Crystal; Space group; Functional; Remark; Result
tetragonal Ga₄PN₂Sb; No. 115; MACE-MPA-0 (machine-learned potential); without LO-TO splitting; highest zone-center phonon 368 cm⁻¹
PdAuIn2; Immm; PBEsol; -; "density of states within about 0.4 eV of the Fermi level 0.266 states/eV per atom; highest zone-centre vibration of the computed cell 150.2 cm⁻¹"
Rb2NaNbSe4; I-42m; HSE06; -; volume 33.0 Å³ per atom
cubic Ni₃PtAl₈; No. 221; HISS; -; volume 15.4 Å³ per atom